Simulation summary

Calculations on the reaction La* + 3 F* + SiH4(g) → La vacancy + LaHF2(g) + SiH3F(g) at a top La atom (originally bonded to 9 F) on (0001) surface of LaF₃ (cell area 1.33 nm²) with HSE06-D3(BJ)//r²SCAN+rVV10 (remark: r2SCAN+rVV10 missed its lab check on which materials etch) yield a total reaction energy per atom removed of 7.20 eV.

Calculations on the aqueous C₇H₄NO₄⁻ ion (singlet, protonated at ring N; ligand, in any protonation state: dipicolinate) with B3LYP-D4/C-PCM with no outer waters yield a nitrogen–hydrogen bond length for the most positive hydrogen of 1.030 Å and a zero-point energy (ZPE) of 278.2 kJ/mol.

Calculations on zinc- and hafnium-codoped wurtzite AlN, with 25% and 25% of cation sites occupied, respectively (zero stress, single Al₂₄Zn₁₂Hf₁₂N₄₈ SQS, homogeneous polarization switching via the nonpolar h-BN-like phase) with r²SCAN+rVV10 yield a transition-state cell volume normalized per cation site of 22.57 Å3, a ratio of lattice constants c/a at the transition state of 1.274 and a calculated electronic band gap (at the transition state) of 1.3 eV.

Calculations on a C atom (bonded to 3 H and Ga, and to Al of the surface) of intact adsorbed GaMe3 on clean (0001) face of Al₂O₃ in the alpha phase (adsorbate coverage of 0.73 per nm²) with r²SCAN ΔSCF on r²SCAN+rVV10 geometries (remark: not checked against measurements; at best metastable, as a reacted form is lower) yield a C 1s core-level shift relative to C bonded to 3 H and Ga in gas-phase GaMe3 of 0.03 eV, an initial-state part of the C 1s shift (relative to C bonded to 3 H and Ga in gaseous GaMe3) of 0.99 eV and a final-state (screening) part of the C 1s shift (relative to C bonded to 3 H and Ga in gaseous GaMe3) of -0.96 eV.

With PW6B95-D3(BJ)//ωB97X-D3(BJ), we obtain for the gas-phase oxidative addition Mo(CH2CHCH2)Cp(CO) + CH3CH2I → Mo(CH2CHCH2)(C2H5)CpI(CO) (remark: the same calculation in ωB97M-V missed its lab check on activation energies; backside and radical paths weren't searched) a ΔH‡(298 K) relative to separated reactants on the singlet surface of 40.2 kJ/mol.

Calculations on interstitial F in amorphous Ga2O3 (mean over sites, Fermi level at the conduction band minimum, against ½F2) with HISS (remark: a learned potential made the glass; not checked against measurements) yield a formation energy in charge state -1 of -4.29 eV.

Calculations on L12 MgAg₃ with r²SCAN + Boltzmann transport with electron-phonon scattering (remark: this method missed its lab check on Hall coefficients for a constant mean free path) yield an ordinary Hall coefficient R0 in the weak-field limit at 295 K (negative for electron-like carriers) of -0.520 ×10⁻¹⁰ m³/C and a phonon-limited Hall mobility μH at 295 K of 17 cm² V⁻¹ s⁻¹.

With DD-RSH-CAM, we obtain for a Ni-for-Hf substitution in monoclinic hafnium oxide (#14) (remark: less sure for a partly filled d or f shell; the carriers may be the host's own; a charge may not be stable; this method missed its lab check) an ε(2+/+) − Ev of 1.04 eV and an Ec − ε(2+/+) of 5.74 eV.

With HSE06-D3(BJ)//r²SCAN+rVV10, we obtain for the reaction Ti* + Hhfac(g) → Ti(hfac)* + H* (on O) at a top Ti atom (originally bonded to 5 O) on pristine (101) facet of anatase TiO₂ (cell area 1.55 nm²) (remark: not checked against measurements) a ligand-uptake reaction energy of -1.47 eV.

With RPBE//rev-vdW-DF2, we obtain for the reaction cyclo[CH(SiCl)CHCHCHCH]* → (Cp)* + SiCl* on Si-terminated C54-TiSi2(111) an intrinsic activation energy of the surface step, from the adsorbed reactant of 0.68 eV.

With rev-vdW-DF2, we obtain for Ge on Sn's site beside a vacancy of S in free-standing monolayer 1T-SnS2 (remark: not checked against measurements) a formation energy when neutral (from diamond-structure Ge, α-Sn and α-S) of 1.95 eV.

Calculations on an isolated pair of neutral K and Ti atoms (lowest electronic state found, relative to the separate atoms) with scalar-relativistic r²SCAN (remark: not checked against measurements) yield an interaction energy at a separation of 0.5 Å of 886.5 eV, an interaction energy at a separation of 0.6 Å of 530.4 eV and an interaction energy at a separation of 0.7 Å of 323.8 eV.

With HSE06 hybrid DFT, we obtain for the Ti–vacancy complex (Ti_Si–V_N) in β-silicon nitride (#176) (charge -2, spin 1/2, on the N site with 3 Si at a mean 1.74 Å, about Cs symmetry, nucleus: Si with 4 N at 1.67 to 1.75 Å, 3.02 Å from the atom with the most spin) (remark: the isotropic part lacks core polarization) a ²⁹Si A-tensor principal component of least magnitude of -12.3 MHz, a ²⁹Si principal hyperfine coupling constant (intermediate in magnitude) of -13.4 MHz and a ²⁹Si principal hyperfine coupling constant of largest magnitude of -16.3 MHz.

Calculations on an O atom (neighbours Ga at 1.94 Å (which has 5 O), Ga at 2.10 Å (6 O), In at 2.25 Å (5 O), In at 2.28 Å (3 O); 2.38 Å from the defect) at an O vacancy holding one H (charge 0; as H on metal; the missing O was bonded to 2 In and 1 Ga; nearest metals Ga at 1.8 Å, In at 2.2 Å, In at 2.3 Å, Ga at 3.0 Å and Ga at 3.4 Å) in In-Ga-O in the amorphous phase (In:Ga at. ratio 1:2) with LAK on r²SCAN geometries (remark: not checked against measurements; a learned potential made the glass; this form is never the stable one in HSE06) yield a ¹⁷O a_iso of -28.0 MHz, a smallest-magnitude principal component of the oxygen-17 hyperfine interaction of -19.8 MHz, an intermediate-magnitude ¹⁷O A-tensor principal component of -20.5 MHz and a ¹⁷O HFC tensor principal value of greatest magnitude of -43.7 MHz.

Calculations on Al/Co-terminated CoAl(110) with adsorbed CH₃CCHCCH with optB88-vdW//rev-vdW-DF2 (remark: the same calculation in rev-vdW-DF2 missed its lab check) yield an E_form using CH₄ gas and H₂ gas as references of 4.61 eV.

Calculations on the vacancy–H complex (V_O–Hᵢ) in hexagonal lanthanum oxide (#164) (lowest-energy configuration for each charge state) with HSE06 hybrid DFT (remark: the spin is unsure; the supercell may bias an open shell's anisotropy; not checked against measurements) yield a thermodynamic transition level ε(-2/-3) relative to the valence band maximum at a hydrostatic volumetric strain of -1.5% of 5.050 eV, a thermodynamic transition level ε(-2/-3) relative to the valence band maximum at a hydrostatic volumetric strain of +1.5% of 4.921 eV, a defect level E(-2/-3) − Ev, (001) biaxial strain of -2% of 5.066 eV, a defect level E(-2/-3) − Ev, (001) biaxial strain of +2% of 4.805 eV, a defect level E(-2/-3) − Ev, uniaxially stressed along [100] to -1% strain of 4.960 eV and a defect level E(-2/-3) − Ev, uniaxially stressed along [100] to +1% strain of 4.960 eV.

Calculations on single Au atom on free-standing monolayer 1H-MoTe₂ with a single Mo vacancy with RPBE on r²SCAN+rVV10 geometries (remark: the same calculation in r2SCAN+rVV10 missed its lab check) yield a maximum binding energy over all sites, relative to the free atom (positive = bound) of 2.70 eV, an energy at the penetration transition state, referenced to the free atom of -1.08 eV, an energy of the lowest-energy site referenced to the adatom on the pristine sheet of -2.06 eV and an energy difference between the penetration transition state and an adatom on the pristine sheet, positive if the transition state is higher of -0.44 eV.

Calculations on the recoil ejection of Mo from the surface of Mo(110), with half a layer of O in threefold hollows (2×1) (kick along the outward normal to the Mo atom, which has 10 Mo-Mo and 1 Mo-O bonds to the surface and lies 1.20 Å below the highest atom, 1.12 nm² cell at 0 K) with r²SCAN molecular dynamics (remark: not checked against measurements) yield an estimated kinetic energy remaining in the outward motion of Mo once free of the surface, given a recoil of 9.246 eV of 0.21 eV and an estimated kinetic energy remaining in the outward motion of Mo once free of the surface, given a recoil of 11.07 eV of 2.45 eV.

With RPBE//r²SCAN+rVV10, we obtain for the reaction Mn(py)* + 2 Cl* → Mn vacancy + MnCl2(py)(g) (py = pyridine) at a top Mn atom (originally bonded to 5 Cl) on (101̄4) surface of MnCl₂ (cell area 1.58 nm²) (remark: not checked against measurements) a desorption energy (E_des) of the etch product of 0.76 eV.

Calculations on the reaction CH2CCHCH* + O* → CH2CCHC* + OH* on Ir(111) with r²SCAN+rVV10//rev-vdW-DF2 (remark: not checked against measurements) yield an energy change of the surface reaction, each species adsorbed on its own of 0.25 eV.

Calculations on a C-for-Si substitution in alpha-quartz silica (#154) (under the most favourable growth conditions for the dopant, Δμ_C = -1.89 eV and Δμ_Si = -6.86 eV relative to the elemental phases) with r²SCAN with HSE06 band edges + a polaron self-interaction correction (remark: not checked against measurements) yield a defect formation energy of the +1 charge state for EF at the valence band edge of 0.06 eV.

With PBEsol with a finer k-mesh on r²SCAN+rVV10 geometries, we obtain for a shorted MIM structure with iridium-terminated IrAl(001) plates and a (001)-oriented P4mm PbTiO₃ insulator (16 cation planes thick, ending in TiO2 below and PbO above, CsCl-type IrAl strained to fit the film, abrupt single-domain model, polarized away from the top interface) (remark: the same calculation in HSE06 missed its lab check; the electrode is strained by up to 8.3%; carriers spilled into the film in r2SCAN+rVV10, so barriers and fields reflect a pinned band edge, not the interface) a φBn at the interface where P points from the electrode into the film of 0.52 eV, a φBn at the interface where P points from the film into the electrode of -0.16 eV, a φBp at the interface where P points from the electrode into the film of 1.14 eV and a p-type Schottky barrier with polarisation pointing towards the interface of 1.83 eV.

With ωB97M-V/SMD//B3LYP-D4, we obtain for aqueous Ti-O scission with F⁻ as the etching species (Ti(OH)₂F-OTi(OH)₃ cluster for TiO₂) (3 extra explicit H2O, [etchant] = 1 M, incoming ligand coordinates to the metal first) (remark: this method missed its lab check; includes the metal's uptake of water; the metal may hold too few waters; forms with a further bridge, which can be much lower, were left out) a product-complex free energy at 25 °C, referenced to the free reactants of 3.2 kJ/mol.

Calculations on an O atom (bonded to 1 In and 3 Zn; 3.29 Å from the defect) at an O vacancy (charge 0; the missing O was bonded to 3 In and 1 Zn; nearest metals In at 1.2 Å, Zn at 2.1 Å, In at 2.3 Å, In at 3.1 Å and In at 3.2 Å) in In-Zn-O in the amorphous phase (In:Zn at. ratio 1:2) with HSE06 on r²SCAN geometries (remark: such values missed their lab check; a learned potential made the glass; the structure isn't a minimum in HSE06) yield a ¹⁷O quadrupolar coupling constant C_Q of 1.23 MHz.

With LAK ΔSCF on r²SCAN geometries, we obtain for an In atom (neighbours O at 2.08, 2.13, 2.15, 2.18 and 2.20 Å; nearest metal In at 3.25 Å; 2.57 Å from the defect) at interstitial H (charge +1; as a hydroxyl; nearest metals In at 2.6 Å, In at 2.6 Å, In at 2.7 Å, In at 3.1 Å and In at 3.3 Å) in amorphous In₂O₃ (a-In₂O₃) (remark: not checked against measurements; a learned potential made the glass; without the cell's charged background, about 0.2 eV higher per unit of positive charge) a core-electron binding energy shift ΔCEBE of In 3d from the In mean in the defect-free film of 0.11 eV.

With r²SCAN ΔSCF on r²SCAN+rVV10 geometries, we obtain for a Si atom (bonded to 3 H and N) of intact adsorbed SiH3(NiPr2) on bare RuAl(110) (coverage 1.00 per nm²) (remark: not checked against measurements; at best metastable, as a reacted form is lower) an initial-state part of the Si 2p3/2 shift (relative to Si bonded to 3 H and N in gaseous SiH3(NiPr2), after adding the adsorbate-free surface's work function) of 1.03 eV.

With DFT-LDA, we obtain for layered hexagonal (held flat) AlN with Zn on 12.5% of the cation sites and Ti on 12.5% of the cation sites (stress-free, one quasi-random Al36Zn6Ti6N48 cell) (remark: the same calculation in HSE06 missed its lab check) a calculated electronic band gap (counting any defect levels) of 0.4 eV.

With HSE06-D3(BJ)//r²SCAN+rVV10, we obtain for the reaction PH3(g) → PH2* + H* (dissociative adsorption) at two bonded surface atoms (bare Ge and bare Ge) on otherwise hydrogen-terminated Ge(110) surface (surface supercell of 1.36 nm²) (remark: not checked against measurements) a pre-reaction adsorption energy, negative when bound of -1.02 eV and an overall reaction energy, from the separated reactants to the product of -1.76 eV.

Calculations on a Zn atom (neighbours O at 1.98, 1.99 and 2.01 Å; H at 1.61 Å; nearest metal In at 2.77 Å; 1.61 Å from the defect) at interstitial H (charge -1; as H on metal; nearest metals Zn at 1.6 Å, In at 1.8 Å, In at 3.0 Å, Ga at 3.2 Å and In at 3.2 Å) in amorphous mixed oxide of indium, gallium and zinc in the atomic proportions 4:1:1 with HSE06 ΔSCF on r²SCAN geometries (remark: not checked against measurements; a learned potential made the glass; usually not the lowest form at this charge; without the cell's charged background, about 0.2 eV higher per unit of positive charge) yield a core-electron binding energy shift ΔCEBE of Zn 2p from the Zn mean in the defect-free film of -0.15 eV.

With PBE0-D3(BJ), we obtain for the gas-phase reaction SnH3(CF3) → SnH3 + CF3 a Sn-C bond distance to the departing ligand in the reactant complex of 2.206 Å, a sum of Wiberg-Mayer bond orders to the leaving ligand of 0.81, a relaxed bond force constant k_relaxed for the bond that dissociates of 192 N/m, a net Bader charge on the leaving group in the reactant of -0.48 e and an electronic dissociation energy with fragments kept at their geometries in the reactant of 291 kJ/mol.

Calculations on the gas-phase reaction HfI4 + SiH3NHSiH3 → Hf(N(SiH3)2)I3 + HI (second reactant: a molecular model of an imide bridge; surface modeled: silicon nitride) with ωB97X-D3(BJ) (remark: the new group bends back onto the metal, which a surface may not allow) yield a change in entropy from reactants to products at 298 K and 1 bar of -24.8 J/(mol K) and a ΣZPE(products) − ΣZPE(reactants) of -10.9 kJ/mol.

With a collision-limit estimate on CCSD(T)//PBE0-D3(BJ), we obtain for the gas-phase reaction GeMe3(tBu) → GeMe3 + tBu (remark: not checked against measurements) a log10 of the upper-bound first-order rate constant (s⁻¹) in the high-pressure limit at 200 °C of -13.8, a log10 of the upper-bound first-order rate constant (s⁻¹) in the high-pressure limit at 300 °C of -7.9 and a log10 of the upper-bound first-order rate constant (s⁻¹) in the high-pressure limit at 400 °C of -3.7.